r2SCAN meta-GGA run on 4H-BaRhO₃ (space group #194) finished: unscreened plasma energy of the conduction electrons = 1.45 eV, total solar absorptance of an opaque surface = 78 %, luminous transmittance T_lum for a 10 nm thin film = 68 %, average interband contribution to Im(ε) in the 800–2500 nm range = 3.8
r2SCAN meta-GGA run on PtAgAu₄ (space group #65) finished: unscreened plasma energy of the conduction electrons = 6.65 eV, smallest principal Drude plasma energy ħω_p = 6.26 eV, −ε′/ε″ (633 nm) = 0.58, total solar absorptance of an opaque surface = 31 %, luminous transmittance T_lum for a 10 nm thin film = 30 %, hyperbolic spectral bandwidth Δ(ħω) = 0.00 eV
r2SCAN meta-GGA run on Mg₂Rh₄In₂B (space group #139) finished: unscreened plasma energy of the conduction electrons = 5.20 eV, smallest principal Drude plasma energy ħω_p = 4.39 eV, lowest-energy plasmon = 14.48 eV, −ε′/ε″ (633 nm) = 0.14, total solar absorptance of an opaque surface = 44 %, luminous transmittance T_lum for a 10 nm thin film = 33 %
r2SCAN meta-GGA run on Au₄In₃Si (space group #25) finished: unscreened plasma energy of the conduction electrons = 6.36 eV, smallest principal Drude plasma energy ħω_p = 5.21 eV, lowest-energy plasmon = 10.77 eV, −ε′/ε″ (633 nm) = 1.1, total solar absorptance of an opaque surface = 20 %, luminous transmittance T_lum for a 10 nm thin film = 17 %